A Si dangling bond (backed by two Si and one Ge, a model of the Pb1 centre) near the interface of SiO2 on Si0.75Ge0.25(001) strained to Si (1.0 Å into the Si0.75Ge0.25 from interface 1, total charge -1, reaction: Si-H + H in a bond of the channel → bare Si + H2) was studied in r²SCAN + transition-state theory with a kT/h prefactor (remark: one path at one site in one model; the bonds that change differ from those named; the products have a lower arrangement; the same calculation in HSE06 missed its lab check), where its log10 of the reverse-reaction rate per second with zero-point vibrational energy correction, 125 °C equals 1.2 and its log10 of the reverse-reaction rate per second with zero-point vibrational energy correction, 400 °C equals 6.2.
Within r²SCAN + transition-state theory with a kT/h prefactor, an As dangling bond (backed by one As, one Ga and one In) near the interface of Al2O3 on As-terminated In0.5Ga0.5As(001) (1.4 Å into the In0.5Ga0.5As from interface 2, the lower As-terminated (001) face of In0.5Ga0.5As against Al2O3, total charge 0, reaction: As-H → bare As + H in a nearby bond) (remark: one path at one site in one model; the bonds that change differ from those named; not checked against measurements) is found to have a log10 of the reverse-reaction rate per second with zero-point vibrational energy correction, 125 °C of -3.2 and a log10 of the reverse-reaction rate per second with zero-point vibrational energy correction, 400 °C of 3.6.
near-interfacial oxygen vacancy in the Si₄O₅N₂/Si(001) system (4.7 Å into the amorphous Si4O5N2 from interface 1, total charge 0, reaction: among the atoms of Si-Si + H2O, a step that breaks O-H and forms Si-H) was studied in HISS + transition-state theory with a kT/h prefactor (remark: one path at one site in one model; a more direct path may be much lower; may include a change elsewhere in the stack; not checked against measurements), where its log10 of the reverse-reaction rate per second with zero-point vibrational energy correction, 125 °C equals -35.8 and its log10 of the reverse-reaction rate per second with zero-point vibrational energy correction, 400 °C equals -15.7.
Within HISS + transition-state theory with a kT/h prefactor, regular network O atom close to the interface of amorphous Al₂O₃ on amorphous InGaZnO₄ (0.4 Å into the amorphous Al2O3 from interface 2, total charge +1, reaction: O-H → H on another O, sought towards the channel's middle) (remark: one path at one site in one model; not checked against measurements) is found to have a log10 of the reverse-reaction rate per second with zero-point vibrational energy correction, 125 °C of 2.3 and a log10 of the reverse-reaction rate per second with zero-point vibrational energy correction, 400 °C of 6.9.
regular Si-O bonding site near the all-amorphous interface of SiO₂ on InGaZnO₄ (0.1 Å into the amorphous InGaZnO4 from interface 2, total charge 0, reaction: Si-O + H2O → Si-OH + H-O) was studied in HISS + transition-state theory with a kT/h prefactor (remark: one path at one site in one model; the products have a lower arrangement; not checked against measurements), where its log10 of the reverse-reaction rate per second with zero-point vibrational energy correction, 125 °C equals -1.4 and its log10 of the reverse-reaction rate per second with zero-point vibrational energy correction, 400 °C equals 4.7.
an oxygen vacancy near the a-Al₂O₃/β-Ga₂O₃(2̄01) interface (1.1 Å into the β-Ga2O3 from interface 1, total charge +1, reaction: H in the O vacancy → the vacancy + H on a nearby anion) was studied in HSE06 + transition-state theory with a kT/h prefactor (remark: one path at one site in one model; the products have a lower arrangement; not checked against measurements), where its log10 of the reverse-reaction rate per second with zero-point vibrational energy correction, 125 °C equals 9.9 and its log10 of the reverse-reaction rate per second with zero-point vibrational energy correction, 400 °C equals 11.4.
Within HSE06 + transition-state theory with a kT/h prefactor, O vacancy near the amorphous Al₂O₃/amorphous InGaZn₄O₇ interface (2.6 Å into the amorphous InGaZn4O7 from interface 2, total charge +1, reaction: H in the O vacancy → the vacancy + H on a nearby anion) (remark: one path at one site in one model; the products have a lower arrangement; not checked against measurements) is found to have a log10 of the reverse-reaction rate per second with zero-point vibrational energy correction, 125 °C of 9.2 and a log10 of the reverse-reaction rate per second with zero-point vibrational energy correction, 400 °C of 11.0.
a silicon dangling bond with three oxygen back bonds near the interface between SiO₂ and the polar surfaces of 4H-SiC (4.6 Å into the amorphous SiO2 from interface 1, the Si face, (0001), of 4H-SiC against SiO2, total charge 0, reaction: Si-H + NH3 → Si-NH2 + H2) was studied in HISS + transition-state theory with a kT/h prefactor (remark: one path at one site in one model; an end point may not be fully relaxed; more than one step, with one saddle converged; not checked against measurements), where its log10 of the reverse-reaction rate per second with zero-point vibrational energy correction, 125 °C equals -20.3 and its log10 of the reverse-reaction rate per second with zero-point vibrational energy correction, 400 °C equals -6.5.
Within HISS + transition-state theory with a kT/h prefactor, an N dangling bond bonded to three Ga in the Al₂O₃/GaN(0001) interfacial region (1.0 Å into the GaN from interface 2, the N face, (000-1), of GaN against Al2O3, total charge +1, reaction: among the atoms of N-H + H on an anion, a step that breaks N-H, O-H, Al-O, Al-O and Al-O and forms N-H, O-Al and O-H) (remark: one path at one site in one model; a more direct path may be much lower; more than one step, with one saddle converged; not checked against measurements) is found to have a log10 of the reverse-reaction rate per second with zero-point vibrational energy correction, 125 °C of -7.5 and a log10 of the reverse-reaction rate per second with zero-point vibrational energy correction, 400 °C of 1.1.
Within RPBE + transition-state theory with a kT/h prefactor, the oxygen monovacancy in the near-interface region of HfO₂/SiO₂ on (001) Si₀.₇₅Ge₀.₂₅ under Si-matched in-plane strain (2.6 Å into the amorphous SiO2 from interface 1, the upper (001) face of Si0.75Ge0.25 against SiO2, total charge 0, reaction: among the atoms of Si-Si + H2, a step that breaks H-H and forms Hf-O, Si-H and Si-H) (remark: one path at one site in one model; a more direct path may be much lower; not checked against measurements) is found to have a log10 of the reverse-reaction rate per second with zero-point vibrational energy correction, 125 °C of -31.4 and a log10 of the reverse-reaction rate per second with zero-point vibrational energy correction, 400 °C of -13.1.
an O vacancy near the interface of a SiO₂ layer on the polar faces of Al₀.₂₅Ga₀.₇₅N (1.0 Å into the amorphous SiO2 from interface 1, the metal face, (0001), of Al0.25Ga0.75N against SiO2, total charge 0, reaction: the O vacancy + H2 → 2 H on its cations) was studied in HISS + transition-state theory with a kT/h prefactor (remark: one path at one site in one model; not checked against measurements), where its log10 of the reverse-reaction rate per second with zero-point vibrational energy correction, 125 °C equals -6.0 and its log10 of the reverse-reaction rate per second with zero-point vibrational energy correction, 400 °C equals 1.9.
O vacancy near the amorphous HfO₂/amorphous InGaZn₄O₇ interface (0.6 Å into the amorphous InGaZn4O7 from interface 1, total charge 0, reaction: the O vacancy + H2 → 2 H on its cations) was studied in RPBE + transition-state theory with a kT/h prefactor (remark: one path at one site in one model; the H2 is bound to the site; the products have a lower arrangement; not checked against measurements), where its log10 of the reverse-reaction rate per second with zero-point vibrational energy correction, 125 °C equals -4.1 and its log10 of the reverse-reaction rate per second with zero-point vibrational energy correction, 400 °C equals 3.1.
a Si dangling bond back-bonded to three Si atoms near the Si₂N₂O/Si(001) interface (1.0 Å into the Si from interface 2, total charge 0, reaction: Si• + H2 → Si-H + H) was studied in r²SCAN+rVV10 + transition-state theory with a kT/h prefactor (remark: one path at one site in one model; the released atom ends up bonded, not free; an end point may not be fully relaxed; the path dips below its end; the same calculation in HSE06 missed its lab check), where its log10 of the reverse-reaction rate per second with zero-point vibrational energy correction, 125 °C equals 3.7 and its log10 of the reverse-reaction rate per second with zero-point vibrational energy correction, 400 °C equals 7.7.
Within HISS + transition-state theory with a kT/h prefactor, O vacancy near the amorphous HfO₂/amorphous In₃GaZn₂O₈ interface (1.2 Å into the amorphous HfO2 from interface 2, total charge +1, reaction: H in the O vacancy → the vacancy + H on a nearby anion) (remark: one path at one site in one model; the products have a lower arrangement; not checked against measurements) is found to have a log10 of the reverse-reaction rate per second with zero-point vibrational energy correction, 125 °C of 8.6 and a log10 of the reverse-reaction rate per second with zero-point vibrational energy correction, 400 °C of 10.6.
Within HISS + transition-state theory with a kT/h prefactor, a Si dangling bond (backed by two Si and one O) near the interface of HfO2 on Si(001) (0.4 Å into the Si from interface 1, the upper (001) face of Si against HfO2, total charge 0, reaction: Si• + H2O → Si-OH + H) (remark: one path at one site in one model; the released atom ends up bonded, not free; an end point may not be fully relaxed; more than one step, with one saddle converged; not checked against measurements) is found to have a log10 of the reverse-reaction rate per second with zero-point vibrational energy correction, 125 °C of 1.4 and a log10 of the reverse-reaction rate per second with zero-point vibrational energy correction, 400 °C of 6.3.
an O vacancy near the interface of amorphous Al₂O₃ on cubic bixbyite In₂O₃(001) (2.5 Å into the bixbyite In2O3 from interface 2, total charge +1, reaction: H in the O vacancy → the vacancy + H on a nearby anion) was studied in r²SCAN + transition-state theory with a kT/h prefactor (remark: one path at one site in one model; the products have a lower arrangement; not checked against measurements), where its log10 of the reverse-reaction rate per second with zero-point vibrational energy correction, 125 °C equals 6.9 and its log10 of the reverse-reaction rate per second with zero-point vibrational energy correction, 400 °C equals 9.6.
regular network O atom close to the interface of amorphous HfO₂ on amorphous In₂O₃ (6.5 Å into the amorphous In2O3 from interface 1, total charge +1, reaction: O-H → H on another O, sought towards the channel's middle) was studied in HISS + transition-state theory with a kT/h prefactor (remark: one path at one site in one model; the products have a lower arrangement; not checked against measurements), where its log10 of the reverse-reaction rate per second with zero-point vibrational energy correction, 125 °C equals 8.7 and its log10 of the reverse-reaction rate per second with zero-point vibrational energy correction, 400 °C equals 10.7.
an O vacancy near the interface of monoclinic HfO₂(001) on amorphous SiO₂ (2.2 Å into the amorphous SiO2 from interface 1, total charge 0, reaction: among the atoms of Si-Si + a free H atom, a step that breaks Si-Si and Si-O and forms Si-H) was studied in HISS + transition-state theory with a kT/h prefactor (remark: one path at one site in one model; a more direct path may be much lower; not checked against measurements), where its log10 of the reverse-reaction rate per second with zero-point vibrational energy correction, 125 °C equals -1.6 and its log10 of the reverse-reaction rate per second with zero-point vibrational energy correction, 400 °C equals 4.5.
Within r²SCAN + transition-state theory with a kT/h prefactor, regular network O atom close to the interface of amorphous Al₂O₃ on amorphous InGa₃Zn₂O₈ (1.2 Å into the amorphous Al2O3 from interface 1, total charge +1, reaction: O-H → H on another O, sought towards the channel's middle) (remark: one path at one site in one model; the products have a lower arrangement; not checked against measurements) is found to have a log10 of the reverse-reaction rate per second with zero-point vibrational energy correction, 125 °C of 1.5 and a log10 of the reverse-reaction rate per second with zero-point vibrational energy correction, 400 °C of 6.4.
Within HISS + transition-state theory with a kT/h prefactor, a Si dangling bond (backed by two Si and one O) near the interface of HfO2/SiO2 on Si(001) (0.5 Å into the Si from interface 4, the lower (001) face of Si against SiO2, total charge 0, reaction: Si-H + H′2 → Si-H′ + HH′) (remark: one path at one site in one model; the same calculation in HSE06 missed its lab check) is found to have a log10 of the reverse-reaction rate per second with zero-point vibrational energy correction, 125 °C of -17.7 and a log10 of the reverse-reaction rate per second with zero-point vibrational energy correction, 400 °C of -5.0.
an O vacancy near the interface of amorphous HfO2 on amorphous InGaZnO4 (0.5 Å into the amorphous InGaZnO4 from interface 2, total charge 0, reaction: the O vacancy + H2 → 2 H on its cations) was studied in r²SCAN+rVV10 + transition-state theory with a kT/h prefactor (remark: one path at one site in one model; the H2 is bound to the site; not checked against measurements), where its log10 of the reverse-reaction rate per second with zero-point vibrational energy correction, 125 °C equals 5.2 and its log10 of the reverse-reaction rate per second with zero-point vibrational energy correction, 400 °C equals 8.6.
Within HISS + transition-state theory with a kT/h prefactor, a threefold-coordinated Ga atom with one dangling bond and three N neighbours, near the interface between Al₂O₃ and Al₀.₂₅Ga₀.₇₅N(0001) (0.9 Å into the Al0.25Ga0.75N from interface 1, the Ga face, (0001), of Al0.25Ga0.75N against Al2O3, total charge 0, reaction: Ga-H + HF → Ga-F + H2) (remark: one path at one site in one model; an end point may not be fully relaxed; the products have a lower arrangement; not checked against measurements) is found to have a log10 of the reverse-reaction rate per second with zero-point vibrational energy correction, 125 °C of 1.4 and a log10 of the reverse-reaction rate per second with zero-point vibrational energy correction, 400 °C of 6.3.
an N dangling bond (backed by three Ga) near the interface of SiO2 on the polar faces of GaN (1.0 Å into the GaN from interface 2, the N face, (000-1), of GaN against SiO2, total charge 0, reaction: N• + H2 → N-H + H) was studied in LC-ωPBE + transition-state theory with a kT/h prefactor (remark: one path at one site in one model; the products have a lower arrangement; not checked against measurements), where its log10 of the reverse-reaction rate per second with zero-point vibrational energy correction, 125 °C equals -1.8 and its log10 of the reverse-reaction rate per second with zero-point vibrational energy correction, 400 °C equals 4.4.
Within HSE06 + transition-state theory with a kT/h prefactor, a regular O atom near the interface of amorphous HfO2 on amorphous InGa3Zn2O8 (4.0 Å into the amorphous InGa3Zn2O8 from interface 2, total charge +1, reaction: O-H → H on another O, sought towards the channel's middle) (remark: one path at one site in one model; the products have a lower arrangement; not checked against measurements) is found to have a log10 of the reverse-reaction rate per second with zero-point vibrational energy correction, 125 °C of 10.6 and a log10 of the reverse-reaction rate per second with zero-point vibrational energy correction, 400 °C of 11.8.
an As_2O≡Ga• centre near the interface of Al₂O₃ on Ga-terminated GaAs(001) (0.5 Å into the GaAs from interface 2, the lower cation-terminated (001) face of GaAs against Al2O3, total charge 0, reaction: Ga• + NH3 → Ga-NH2 + H) was studied in RPBE + transition-state theory with a kT/h prefactor (remark: one path at one site in one model; the released atom ends up bonded, not free; not checked against measurements), where its log10 of the reverse-reaction rate per second with zero-point vibrational energy correction, 125 °C equals 9.9 and its log10 of the reverse-reaction rate per second with zero-point vibrational energy correction, 400 °C equals 11.4.
Within r²SCAN + transition-state theory with a kT/h prefactor, a Ge dangling bond (backed by two Si and one Ge) near the interface of SiO2 on relaxed Si0.5Ge0.5(001) (0.5 Å into the Si0.5Ge0.5 from interface 2, total charge 0, reaction: Ge• + H2 → Ge-H + H) (remark: one path at one site in one model; the released atom ends up bonded, not free; the same calculation in HSE06 missed its lab check) is found to have a log10 of the reverse-reaction rate per second with zero-point vibrational energy correction, 125 °C of 2.4 and a log10 of the reverse-reaction rate per second with zero-point vibrational energy correction, 400 °C of 6.9.
a Ge dangling bond back-bonded to three Ge atoms near the GeO₂/Ge(001) interface (1.5 Å into the Ge from interface 2, total charge +1, reaction: Ge-H → bare Ge + H in a nearby bond) was studied in HISS + transition-state theory with a kT/h prefactor (remark: one path at one site in one model; more than one step, with one saddle converged; the products have a lower arrangement; a carrier stays in the bands, so the reacting atoms have another charge; not checked against measurements), where its log10 of the reverse-reaction rate per second with zero-point vibrational energy correction, 125 °C equals 6.2 and its log10 of the reverse-reaction rate per second with zero-point vibrational energy correction, 400 °C equals 9.2.
Within HISS + transition-state theory with a kT/h prefactor, a Si dangling bond (backed by two Si and one Ge) near the interface of HfO2/SiO2 on Si0.5Ge0.5(001) strained to Si (0.6 Å into the Si0.5Ge0.5 from interface 4, the lower (001) face of Si0.5Ge0.5 against SiO2, total charge 0, reaction: Si• + H2 → Si-H + H) (remark: one path at one site in one model; the released atom ends up bonded, not free; more than one step, with one saddle converged; the products have a lower arrangement; the same calculation in HSE06 missed its lab check) is found to have a log10 of the reverse-reaction rate per second with zero-point vibrational energy correction, 125 °C of 5.2 and a log10 of the reverse-reaction rate per second with zero-point vibrational energy correction, 400 °C of 8.6.
O vacancy near the amorphous La₂O₃/amorphous SiO₂ interface (1.8 Å into the amorphous La2O3 from interface 1, total charge 0, reaction: the O vacancy + H2 → 2 H on its cations) was studied in r²SCAN+rVV10 + transition-state theory with a kT/h prefactor (remark: one path at one site in one model; the products have a lower arrangement; a lower spin state wasn't relaxed; not checked against measurements), where its log10 of the reverse-reaction rate per second with zero-point vibrational energy correction, 125 °C equals -18.7 and its log10 of the reverse-reaction rate per second with zero-point vibrational energy correction, 400 °C equals -5.6.
an N vacancy near the interface of a Si₃N₄ layer on the polar faces of Al₀.₂₅Ga₀.₇₅N (1.4 Å into the Al0.25Ga0.75N from interface 1, the metal face, (0001), of Al0.25Ga0.75N against Si3N4, total charge +1, reaction: the N vacancy + H2 → 2 H on its cations) was studied in HSE06 + transition-state theory with a kT/h prefactor (remark: one path at one site in one model; not checked against measurements), where its log10 of the reverse-reaction rate per second with zero-point vibrational energy correction, 125 °C equals -11.5 and its log10 of the reverse-reaction rate per second with zero-point vibrational energy correction, 400 °C equals -1.3.
Within HISS + transition-state theory with a kT/h prefactor, O vacancy near the amorphous Al₂O₃/amorphous In₃GaZn₂O₈ interface (2.1 Å into the amorphous Al2O3 from interface 2, total charge +1, reaction: H in the O vacancy → the vacancy + H on a nearby anion) (remark: one path at one site in one model; the products have a lower arrangement; not checked against measurements) is found to have a log10 of the reverse-reaction rate per second with zero-point vibrational energy correction, 125 °C of 7.4 and a log10 of the reverse-reaction rate per second with zero-point vibrational energy correction, 400 °C of 9.9.